Calculated properties

- low-density a-InGaZnO4 (ρ = 5.53 g/cm³), In atom (bonded to 5 O; 3.67 Å from the defect) at interstitial H (charge -1; as H on metal; nearest metals In at 1.9 Å, In at 2.0 Å, In at 3.6 Å, In at 3.7 Å and In at 3.7 Å): LAK on r²SCAN geometries (remark: such values missed their lab check, which had only other elements; a learned potential made the glass; usually not the lowest form at this charge) QCC C_Q for In-115 -138 MHz